{"compound": "MoF₆ adsorbed on the Mo(110) surface precovered with 10.7 × 10^14 F atoms/cm²", "system": "A = 1.12 nm²", "method": "optB88-vdW//rev-vdW-DF2", "remark": "the same calculation in rev-vdW-DF2 missed its lab check on clean surfaces; the layer rearranges into a higher form than its reference, and a lower one may exist; the layer has a lower arrangement that the search missed", "chemisorption or physisorption energy (negative if bound) [eV]": -1.93, "adsorption energy relative to that on the clean surface (positive = destabilized) [eV]": 0.88}
{"compound": "CF₄ on fluorinated monoclinic HfO₂(001) with F_br at 7.6 nm⁻²", "system": "coverage 0.95 × 10¹⁴ cm⁻², molecular state", "method": "r2SCAN+rVV10", "remark": "not checked against measurements; one of several forms of this termination; the surface is metastable, as it has a lower form", "E_slab+ads − E_slab − E_ads,free [eV]": -0.42}
{"compound": "Cl₂ adsorbed on α-cristobalite SiO₂(101) with 2.4 –OSi(CH3)3 and 2.4 –OH per nm²", "system": "coverage 0.61 × 10¹⁴ cm⁻², molecular state", "method": "RPBE-D3//r2SCAN+rVV10", "remark": "not checked against measurements; distant slab atoms move, so it may depend on the cell's size; one of several forms of this termination; at best metastable, as a reacted form is lower in r2SCAN+rVV10", "E_slab+ads − E_slab − E_ads,free [eV]": -0.29}
{"compound": "SiMe4 adsorbed on Si(100)-(2×1), with one OH and one H on each dimer, and every OH on the same side of the row", "system": "coverage 0.85 × 10¹⁴ cm⁻², molecular state", "method": "RPBE-D3//r2SCAN+rVV10", "remark": "not checked against measurements", "E_slab+ads − E_slab − E_ads,free [eV]": -0.40}
{"compound": "GeCl₄/α-Al₂O₃(0001) adsorption system, fluorinated surface with 15.3 bridging fluorine atoms/nm²", "system": "coverage 0.73 × 10¹⁴ cm⁻², molecular state", "method": "ωB97M-V//r2SCAN+rVV10", "remark": "not checked against measurements", "E_slab+ads − E_slab − E_ads,free [eV]": -0.37}
{"compound": "CF₃COOH/W(110), clean surface", "system": "coverage 0.88 × 10¹⁴ cm⁻², molecular state", "method": "vdW-DF2", "remark": "the same calculation in r2SCAN+rVV10 missed its lab check", "E_slab+ads − E_slab − E_ads,free [eV]": -1.64}
{"compound": "GeH4 adsorbed on hydroxylated anatase TiO2(001), with 4.7 terminal OH per nm²", "system": "coverage 0.78 per nm², intact", "method": "ωB97M-V//r2SCAN+rVV10", "remark": "not checked against measurements; the real surface's reconstruction is left out", "E_slab+ads − E_slab − E_ads,free [eV]": -0.29}
{"compound": "Ru(tmm)(CO)3 adsorbed on Ru(0001) precovered with 1.9 tmm per nm²", "system": "1.59 nm² cell, tmm: trimethylenemethane", "method": "RPBE//rev-vdW-DF2", "remark": "the same calculation in rev-vdW-DF2 missed its lab check on clean surfaces", "chemisorption or physisorption energy (negative if bound) [eV]": -0.15}